Calculations on a Se atom occupying an O lattice site in α-quartz GeO2 (space group No. 152) with G0W0 from r2SCAN + r2SCAN relaxation energies (remark: a charge may not be stable; the host's gap may be too narrow; not converged with the cell's size; not checked against measurements) yield a (2+/+) charge transition level above the VBM of 2.21 eV.